DFT results

crystal, case, theory, remark, segregation energy from a substitutional site in bulk CuAl2 (negative if bound) [eV]
"theta-phase CuAl₂, (112)[11̄0] symmetric tilt GB, Si on Al site", "one solute per 0.83 nm² of GB, occupying the Al site that is most compressed", DFT (r2SCAN), not checked against measurements, 0.21